First-principles data

Formula & Symmetry & Method & ΔH$_{f}$ [eV atom⁻¹] \\
\hline
In$_{3}$Ga$_{3}$AsN$_{5}$ & #6 & PET-MAD-S 1.6 (machine-learned potential) & -0.20 \\